First-principles data

crystal & space group & system & functional & remark & result \\
\hline
cubic PbS (100) covered by chalcopyrite MgGeP$_{2}$ (001) & - & - & r2SCAN+rVV10 with HSE06 band edges & this method missed its lab check & valence offset (film less substrate) -0.01 eV; conduction offset (film less substrate) 1.77 eV \\
hexagonal In$_{3}$IrSc$_{3}$Si$_{2}$ & No. 189 & - & r²SCAN & - & field gradient Vzz (Si) -2.37 ×10²¹ V/m² \\
Pd3Au2Zn2 & C2/m & - & r²SCAN & - & field gradient Vzz (Au) 11.7 ×10²¹ V/m²; field gradient's asymmetry (Au) 0.13; quadrupole coupling size (Au) 154 MHz; highest NQR line (Au) 77.4 MHz \\
hexagonal Al$_{3}$Fe$_{2}$La & No. 191 & - & r²SCAN & - & mean Bader charge (La) 1.35 e; mean Bader charge (Fe) -1.27 e; mean Bader charge (Al) 0.39 e \\
monoclinic PbO$_{2}$ & No. 12 & holes in the valence band & HSE06 + spin-orbit coupling & - & highest power factor over relaxation time (300 K) 20 ×10¹⁰ W/(m K² s); highest power factor over relaxation time (600 K) 34 ×10¹⁰ W/(m K² s); highest power factor over relaxation time (900 K) 35 ×10¹⁰ W/(m K² s) \\
Mg$_{x}$V$_{1-x}$S (x = 0.75) & No. 225 & chemically disordered alloy & r²SCAN & - & mixing energy 5.5 meV/atom; interaction parameter 0.059 eV per shared site; net spin moment 0.00 μB/atom \\
1T-TaS$_{2}$/ML Bi$_{2}$Te$_{3}$ & - & - & r2SCAN+rVV10 & - & change of vacuum level on adding the sheet -0.223 eV \\
monoclinic Nb$_{3}$LaO$_{9}$ & No. 11 & holes in the valence band & r2SCAN + spin-orbit coupling & The holes are so heavy that they may hop rather than move in bands, which the calculation assumes & Seebeck coefficient at 300 K (doping 1e+21 per cm³) 196 μV/K \\
monoclinic HfMg$_{2}$O$_{4}$ & No. 12 & niobium on the hafnium site, defect formation energy minimized over growth conditions & r2SCAN with HSE06 band edges & - & formation energy with Fermi level at valence band top (charge +1) -3.29 eV; formation energy with Fermi level at valence band top (charge 0) 0.45 eV; formation energy with Fermi level at valence band top (charge -1) 5.50 eV \\
Zn (0001)/ML Bi$_{2}$Se$_{3}$ & - & - & r2SCAN+rVV10 with HSE06 band edges & this method failed a lab check: a barrier's change between two contacts, against spectra & electron barrier -0.84 eV \\
trigonal Mg$_{5}$SrSb$_{4}$ & No. 164 & - & r2SCAN+rVV10 and r2SCAN & - & electron polaron mass 0.41 m_e \\
tetragonal AuRuTa & No. 107 & recoil-free γ-ray resonance absorption by gold-197 & r²SCAN & - & quadrupole splitting (Au) -2.22 mm/s; field gradient Vzz (Au) -20.9 ×10²¹ V/m²; field gradient's asymmetry (Au) 0.00 \\